Simulation summary

RPBE run on Si2N2O on Si(001), Si dangling bond (backed by three Si, a centre of the Pb family) near the interface, 0.8 Å into the Si from interface 1, total charge 0, reaction: Si-H + H′2 → Si-H′ + HH′ (remark: one path at one site in one model; the same calculation in HSE06 missed its lab check) finished: activation energy of the forward reaction = 2.28 eV, backward barrier = 2.32 eV, energy of the final state relative to the initial state = -0.04 eV
harmonic transition-state theory on RPBE//rev-vdW-DF2 run on reaction of adsorbed RuF5 with adsorbed Si(CH3)3 to form adsorbed RuF4 and SiF(CH3)3 on Ru(0001) (remark: a lower minimum lies just before the saddle; further bonds break past the saddle) finished: lg(k_f/s⁻¹) at 200 °C, site-normalised, unit coverages = 5.5, lg(k_f/s⁻¹) at 300 °C, site-normalised, unit coverages = 6.8, lg(k_f/s⁻¹) at 400 °C, site-normalised, unit coverages = 7.7
r2SCAN run on S substituting for Ni at the metastable form of the coincidence interface of Si-terminated NiSi2(111) with N-terminated TiN(111), solute coverage 1 atom per 0.88 nm², 7:12 coincidence cell, 10.9° rotation, TiN strained -2.8% and -2.8% (remark: this method missed its lab check; an idealized interface, with no sites tried inside the TiN; the clean interface may be only metastable; the fracture surfaces are metastable; the conductor would break within itself first) finished: change in ideal work of separation per segregant atom, Rice-Wang thermodynamic model, segregant on the NiSi2 fracture surface (negative if embrittling) = -2.18 eV, change in work of separation per unit area, solute on the NiSi2 fracture surface = -0.40 J/m2
ωB97M-V without VV10//ωB97X-D3(BJ) run on gaseous Mg(NH2)2, name: diamidomagnesium finished: electric dipole moment = 0.01 D
r2SCAN run on amorphous 1:1:4 indium-gallium-zinc oxide, Zn atom (with a share of the trapped electrons; neighbours O at 1.97, 2.02 and 2.14 Å; nearest metal Zn at 2.55 Å; 1.67 Å from the defect) at an O vacancy (charge 0; the missing O was bonded to 4 Zn; nearest metals Zn at 1.7 Å, Zn at 1.9 Å, Zn at 1.9 Å, Zn at 3.0 Å and In at 3.4 Å) (remark: not checked against measurements; a learned potential made the glass; with the core hole its sign may differ) finished: initial-state Zn 1s core-level shift (CLS) from the mean Zn binding energy in the defect-free film = 0.74 eV, initial-state Zn 1s core-level binding energy shift relative to the same atom in the defect-free structure = 0.62 eV
HSE06 on r2SCAN geometries run on amorphous 5:1:3 indium-gallium-zinc oxide, In atom (neighbours O at 2.06, 2.13 and 2.17 Å; nearest metal Zn at 2.71 Å; 2.14 Å from the defect) with the most spin in its sphere at an O vacancy holding one H (charge 0; as H on metal; the missing O was bonded to 2 In, 1 Ga and 1 Zn; nearest metals Ga at 2.0 Å, In at 2.1 Å, In at 2.2 Å, Zn at 2.4 Å and In at 3.4 Å) (remark: a learned potential made the glass; this form is never the stable one in HSE06) finished: local s spin magnetization inside the PAW sphere = 0.194 electrons, p-electron spin moment of the atom within its PAW sphere = 0.106 electrons, atomic d spin population ρ_d within the PAW radius = 0.000 electrons
r2SCAN+rVV10 run on pristine surface of amorphous Al2O3, Cl atom (bonded to Hf; Cl-Hf 2.36 Å) of intact adsorbed HfCl4, surface coverage 0.90 nm⁻² (remark: one small patch, and a learned potential made the glass; at best metastable, as a reacted form is lower) finished: height along the surface normal, measured from the adsorbate-free slab's topmost heavy atom = 1.7 Å
B2GP-PLYP-D3(BJ)//ωB97X-D3(BJ) run on gas-phase Ga(OH)2⁺ production via e⁻ + Ga(OH)3 → Ga(OH)2⁺ + OH + 2e⁻ (remark: not checked against measurements) finished: thermochemical threshold at 0 K = 12.09 eV
r2SCAN ΔSCF on r2SCAN+rVV10 geometries run on silanol-terminated SiO2 (α-cristobalite, (101) face) with 4.9 single ≡Si–OH sites per nm², Hf atom (in C6H20HfN3O3Zr; bonded to 2 O and 3 N) of the adsorbed product of the step Zr-O-H* + Hf(NMe2)4 → Zr-O-Hf(NMe2)3* + HNMe2 (earlier: ZrCl4 binds at O-H and loses Cl as HCl, then H2O replaces the grafted group's Cl with OH, releasing HCl (three times)), surface coverage 0.61 nm⁻² (remark: not checked against measurements; the product may have lower forms; less sure for a transition metal in a compound) finished: BE(Hf 4f7/2) − BE(Hf 4f7/2, Hf bonded to 4 N in gaseous Hf(NMe2)4) = 0.60 eV, initial-state part of the Hf 4f7/2 shift (relative to Hf bonded to 4 N in gaseous Hf(NMe2)4) = 1.08 eV, final-state (screening) part of the Hf 4f7/2 shift (relative to Hf bonded to 4 N in gaseous Hf(NMe2)4) = -0.48 eV
PBE0-D3(BJ) run on gas-phase reaction SnCl3(OiPr) → SnHCl3 + Me2CO finished: imaginary frequency of the transition state (absolute value) = 669 1/cm, transition-state C-H bond length (bond being broken) = 1.743 Å, transition-state Sn-O bond length (bond being broken) = 2.123 Å, length of the incipient Sn-H bond at the first-order saddle point = 1.837 Å
transition-state theory on ωB97M-V//r2SCAN+rVV10 run on β-Si3N4 (0001) surface with NH2 and NH densities of 6.0 and 6.0 nm⁻², respectively, reaction N-H* + SiMe3(NHSiMe3) → N-SiMe3* + SiMe3(NH2) (first ligand exchange), 1.50 nm² surface cell (remark: r2SCAN+rVV10 missed its lab check on barriers) finished: log10 of the rate coefficient in s⁻¹ for crossing the barrier out of the adsorbed state at 100 °C = -17.1, log10 of the rate coefficient in s⁻¹ for crossing the barrier out of the adsorbed state at 200 °C = -11.1, log10 of the rate coefficient in s⁻¹ for crossing the barrier out of the adsorbed state at 300 °C = -7.2, log10 of the rate coefficient in s⁻¹ for crossing the barrier out of the adsorbed state at 400 °C = -4.5
r2SCAN+rVV10//rev-vdW-DF2 run on cyclo-C(CHCH3)CHCHCHCH adsorption structure on NiSi(111) with Ni/Si surface termination (remark: the same calculation in rev-vdW-DF2 missed its lab check on binding energies) finished: free energy of adsorption with harmonic vibrational contributions at 200 °C and 10 Pa = -1.24 eV, free energy of adsorption with harmonic vibrational contributions at 300 °C and 10 Pa = -0.94 eV, free energy of adsorption with harmonic vibrational contributions at 400 °C and 10 Pa = -0.64 eV
PBEsol on HSE06 geometries run on sinoite (Si2N2O), H(i)–O(N), charge -1, spin 1/2, about C1 symmetry, nucleus: N with 3 Si at 1.72 to 1.81 Å, 3.58 Å from the atom with the most spin (remark: this charge is never the stable one) finished: ¹⁴N Fermi contact hyperfine constant = 14.9 MHz, ¹⁴N anisotropic hyperfine constant b (A∥ = a + 2b) = 0.69 MHz, C_Q(¹⁴N) = -2.28 MHz, integrated spin magnetization in the atom's Voronoi volume = 0.029 electrons
r2SCAN on HSE06 geometries run on rutile SnO2 in No. 136, Ga(Sn) center, charge +1, spin 1, about C2v symmetry, nucleus: Sn with 6 O at 2.05 to 2.09 Å, 4.86 Å from the atom with the most spin, mean of 4 alike (remark: the isotropic part lacks core polarization) finished: isotropic ¹¹⁹Sn hyperfine coupling constant A_iso = 11.1 MHz, anisotropic ¹¹⁹Sn hyperfine coupling constant b (A∥ = a + 2b) = -0.24 MHz
rev-vdW-DF2 run on CCHCHCHC adsorbate on Ru/Si-terminated RuSi(110) in the CsCl structure (remark: this method missed its lab check) finished: E_f (vs. CH4(g), H2(g)) = 6.49 eV
r2SCAN on r2SCAN+rVV10 geometries run on monoclinic HfO2(-111) hydroxylated to 2.3 bridged and 2.3 terminal OH groups/nm², surface O atom (bonded to Hf, and to Si of the adsorbate; accepting an H bond from O; level with the adsorbate-free surface's top heavy atom) beside the adsorbed product of the step O-H* + Si(OEt)4 → O-Si(OEt)3* + EtOH, surface coverage 0.76 nm⁻² (remark: the product may have lower forms) finished: net Bader charge of the oxygen atom in the ground state = -1.47 e, Bader charge on core-ionised O, counting the hole's positive charge = -0.85 e